Computed values

dielectric-dependent PBE0 run on amorphous Zr0.1Ti0.9O2 on top of MoS2 monolayer (remark: a learned potential made the glass; this method failed its lab check) finished: calculated Eg,ins = 4.836 eV
dielectric-dependent PBE0 run on amorphous Al0.6Si0.4O1.24N0.31 on top of GaN (remark: a learned potential made the glass) finished: calculated Eg,ins = 6.672 eV
dielectric-dependent PBE0 run on amorphous Ga0.8Ti0.2O1.6 on top of 4H-SiC (remark: a learned potential made the glass) finished: calculated Eg,ins = 5.013 eV
dielectric-dependent PBE0 run on amorphous Lu2O3 on top of InGaSb2 (remark: a learned potential made the glass; this method failed its lab check) finished: calculated Eg,ins = 5.494 eV
dielectric-dependent PBE0 run on amorphous SiO2 on top of Ge (remark: a learned potential made the glass; this method failed its lab check) finished: calculated Eg,ins = 9.830 eV
dielectric-dependent PBE0 run on amorphous Nb0.8Y0.2O2.3 on top of GaN (remark: a learned potential made the glass) finished: calculated Eg,ins = 5.303 eV
dielectric-dependent PBE0 run on amorphous Ga0.9Si0.1O1.55 on top of GaN (remark: a learned potential made the glass) finished: calculated Eg,ins = 5.164 eV
dielectric-dependent PBE0 run on amorphous SiO2 on top of InSb (remark: a learned potential made the glass; this method failed its lab check) finished: calculated Eg,ins = 9.830 eV
dielectric-dependent PBE0 run on amorphous Hf0.5Pr0.5O1.27N0.32 on top of GaN (remark: a learned potential made the glass; 4f levels left out) finished: calculated Eg,ins = 4.278 eV
dielectric-dependent PBE0 run on amorphous Nb0.9Ta0.1O2.5 on GaN (remark: a learned potential made the glass) finished: calculated Eg,ins = 5.342 eV
dielectric-dependent PBE0 run on amorphous Y0.6Ga0.4O1.5 on top of Si (remark: a learned potential made the glass; this method failed its lab check) finished: calculated Eg,ins = 5.481 eV
dielectric-dependent PBE0 run on amorphous P0.6Al0.4O2.1 on top of GaN (remark: a learned potential made the glass) finished: calculated Eg,ins = 9.245 eV
dielectric-dependent PBE0 run on amorphous Ta0.8Mg0.2O2.2 on top of SiGe3 (remark: a learned potential made the glass; this method failed its lab check) finished: calculated Eg,ins = 5.911 eV
dielectric-dependent PBE0 run on amorphous Ti2Y2O7 on top of MoS2 monolayer (remark: a learned potential made the glass; this method failed its lab check) finished: calculated Eg,ins = 5.221 eV
dielectric-dependent PBE0 run on amorphous Hf0.9Ca0.1O1.9 on top of 4H-SiC (remark: a learned potential made the glass) finished: calculated Eg,ins = 6.236 eV
dielectric-dependent PBE0 run on amorphous Ga2O3 on top of GaN (remark: a learned potential made the glass) finished: calculated Eg,ins = 4.686 eV
dielectric-dependent PBE0 run on amorphous Al0.7Zn0.3O1.35 on top of GaN (remark: a learned potential made the glass) finished: calculated Eg,ins = 6.051 eV
dielectric-dependent PBE0 run on amorphous B0.5Si0.5O0.39N0.91 on top of InGaAs2 (remark: a learned potential made the glass; this method failed its lab check) finished: calculated Eg,ins = 6.220 eV
dielectric-dependent PBE0 run on amorphous Y0.7P0.3O1.8 on top of SiGe (remark: a learned potential made the glass; this method failed its lab check) finished: calculated Eg,ins = 7.058 eV
dielectric-dependent PBE0 run on amorphous B0.6Sm0.4O1.5 on monolayer WSe2 (remark: a learned potential made the glass; this method failed its lab check; 4f levels left out) finished: calculated Eg,ins = 7.243 eV
dielectric-dependent PBE0 run on amorphous Lu2Zn2O5 on top of Si (remark: a learned potential made the glass; this method failed its lab check) finished: calculated Eg,ins = 4.400 eV
dielectric-dependent PBE0 run on amorphous Sc2Zr2O7 on top of WSe2 monolayer (remark: a learned potential made the glass; this method failed its lab check) finished: calculated Eg,ins = 5.797 eV
dielectric-dependent PBE0 run on amorphous Nb2O5 on top of MoSe2 monolayer (remark: a learned potential made the glass; this method failed its lab check) finished: calculated Eg,ins = 5.268 eV
dielectric-dependent PBE0 run on amorphous Si0.7Ta0.3O2.15 on top of Ge (remark: a learned potential made the glass; this method failed its lab check) finished: calculated Eg,ins = 8.035 eV